First-principles data

orthorhombic HgCu$_2$SiS$_4$ (Pmn2$_1$)
functional: AMSET without the carriers' screening of phonons (r2SCAN's bands fitted to HSE06's, with spin-orbit coupling)
hole mobility at p = 10¹⁹ cm⁻³ and 300 K (AMSET): 12 cm²/(V s)

rhombohedral GaInZnO$_4$ (R3m)
functional: AMSET without the carriers' screening of phonons (r2SCAN's bands fitted to HSE06's, with spin-orbit coupling)
hole mobility at p = 10¹⁹ cm⁻³ and 300 K (AMSET): 5 cm²/(V s)